Calculated properties

Calculations on LiTaO2 (P63/mmc, no. 194) with PBEsol yield a lowest optical-branch frequency at the BZ center (negative for an imaginary mode) of 53.83 cm-1, a lattice thermal conductivity at 300 K, averaged over x, y and z of 27.28 W/m·K, a 300 K lattice thermal conductivity (LTC) transverse to the c axis of 37.37 W/m·K, a κ_L along the c axis at 300 K of 7.095 W/m·K, a mean phonon thermal conductivity κ_ph at 300 K, excluding phonon-isotope scattering of 27.42 W/m·K and a mean clamped-ion dielectric constant of 7.715. Calculations on Sr2Au4ZnAgAl4 (C2/m, no. 12) (at 1 GPa) with PET-MAD-S 1.6 (machine-learned potential) yield a lowest optical-branch frequency at the BZ center (negative for an imaginary mode) of 38.45 cm-1. Calculations on cadmium germanium diphosphide chalcopyrite (-2% biaxial strain in the (110) plane) with HISS yield a lowest optical-branch frequency at the BZ center (negative for an imaginary mode) of 70.24 cm-1. With r2SCAN, we obtain for YAl2N3 (Cmc21, no. 36) a lowest optical-branch frequency at the BZ center (negative for an imaginary mode) of 150.5 cm-1, a lattice thermal conductivity at 300 K, averaged over x, y and z of 18.48 W/m·K and a mean phonon thermal conductivity κ_ph at 300 K, excluding phonon-isotope scattering of 18.49 W/m·K. Calculations on CsPbO6I (P312, no. 149) (at 20 GPa) with r2SCAN yield a lowest optical-branch frequency at the BZ center (negative for an imaginary mode) of -88.75 cm-1, a mean clamped-ion dielectric constant of 3.993 and a long-wavelength index of refraction (isotropic average) of 1.998. Calculations on InSnSb (P3m1, no. 156) (-0.75% uniaxial strain along [0001]) with SevenNet-0 (machine-learned potential) yield a lowest optical-branch frequency at the BZ center (negative for an imaginary mode) of 63.43 cm-1. With PBEsol, we obtain for fergusonite lanthanum orthoniobate (C2/c, no. 15) (-1.6% uniaxial strain along [001]) a lowest optical-branch frequency at the BZ center (negative for an imaginary mode) of 110.3 cm-1, a mean clamped-ion dielectric constant of 4.954 and a long-wavelength index of refraction (isotropic average) of 2.226. In the lab, unstrained LaNbO4 (fergusonite, C2/c) shows a refractive index of 2.094 (single crystal, middle principal value). With r2SCAN, we obtain for HgZn4Te5 (R3m, no. 160) a lowest optical-branch frequency at the BZ center (negative for an imaginary mode) of 20.98 cm-1.